[ωB97M-V//ωB97X-D3(BJ)] gas-phase dissociative ionization e⁻ + LaH(iPr)2 → La(iPr)2⁺ + H + 2 e⁻ (remark: not checked against measurements): thermochemical reaction threshold ΔE(0 K) = 7.37 eV
[PBE0-D3(BJ)//ωB97X-D3(BJ)] gas-phase dissociative ionization e⁻ + Sc(NMe2)2(OH) → Sc(NMe2)(OH)⁺ + NMe2 + 2 e⁻ (remark: not checked against measurements): thermochemical reaction threshold ΔE(0 K) = 9.12 eV
[ωB97M-V//ωB97X-D3(BJ)] the gas-phase dissociative ionization e⁻ + CoCp(CO)(NMe3) → CoCp(NMe3)⁺ + CO + 2 e⁻ (remark: not checked against measurements; a ground state's spin is unsure): thermochemical reaction threshold ΔE(0 K) = 6.59 eV
[CCSD(T)//ωB97X-D3(BJ)] the gas-phase dissociative ionization e⁻ + AlCl2(Me-amd) → AlCl2 + Me-amd⁺ (rearranged) + 2 e⁻, Me-amd: N,N'-dimethylacetamidinato (remark: not checked against measurements): thermochemical reaction threshold ΔE(0 K) = 13.63 eV
[r2SCAN-D4//ωB97X-D3(BJ)] the gas-phase dissociative ionization e⁻ + SbMe2(OiPr) → SbMe2⁺ + OiPr + 2 e⁻ (remark: not checked against measurements): thermochemical reaction threshold ΔE(0 K) = 10.46 eV
[B2GP-PLYP-D3(BJ)//ωB97X-D3(BJ)] gas-phase dissociative ionization e⁻ + BMe2(acac) → BMe2⁺ + acac + 2 e⁻, acac: acetylacetonato (remark: not checked against measurements): thermochemical reaction threshold ΔE(0 K) = 11.64 eV
[PBE0-D3(BJ)//ωB97X-D3(BJ)] gas-phase dissociative electron attachment e⁻ + MgCp(CF3) → MgCp + CF3⁻ (remark: not checked against measurements): thermochemical reaction threshold ΔE(0 K) = 1.25 eV
[r2SCAN-D4//ωB97X-D3(BJ)] gas-phase dissociative electron attachment e⁻ + LaCp2(SiH3) → LaCp(SiH3) + Cp⁻ (remark: not checked against measurements): thermochemical reaction threshold ΔE(0 K) = 2.48 eV
[B2GP-PLYP-D3(BJ)//ωB97X-D3(BJ)] gas-phase ion-pair formation e⁻ + AsCl2(OiPr) → AsCl2⁻ + OiPr⁺ (rearranged) + e⁻ (remark: not checked against measurements; a ground state's spin is unsure): thermochemical reaction threshold ΔE(0 K) = 7.22 eV
[CCSD(T)//ωB97X-D3(BJ)] gas-phase ion-pair formation e⁻ + SeMePh → SePh⁻ + CH3⁺ + e⁻ (remark: not checked against measurements): thermochemical reaction threshold ΔE(0 K) = 10.07 eV
[B2GP-PLYP-D3(BJ)//ωB97X-D3(BJ)] gas-phase dissociative ionization e⁻ + Sb(NMe2) → Sb + NMe2⁺ (rearranged) + 2 e⁻ (remark: not checked against measurements; a ground state's spin is unsure): thermochemical reaction threshold ΔE(0 K) = 7.64 eV
[CCSD(T)//ωB97X-D3(BJ)] gas-phase ion-pair formation e⁻ + SnH2(NMe2)2 → SnH2(NMe2)⁻ + NMe2⁺ (rearranged) + e⁻ (remark: not checked against measurements): thermochemical reaction threshold ΔE(0 K) = 6.40 eV
[PBE0-D3(BJ)//ωB97X-D3(BJ)] gas-phase dissociative electron attachment e⁻ + Ge(dmae)2 → Ge(dmae)⁻ (rearranged) + dmae, dmae: 2-dimethylaminoethoxo (remark: not checked against measurements): thermochemical reaction threshold ΔE(0 K) = 3.66 eV
[PBE0-D3(BJ)//ωB97X-D3(BJ)] the gas-phase dissociative electron attachment e⁻ + Mg(iPr)2 → Mg(iPr) + iPr⁻ (remark: not checked against measurements): thermochemical reaction threshold ΔE(0 K) = 2.25 eV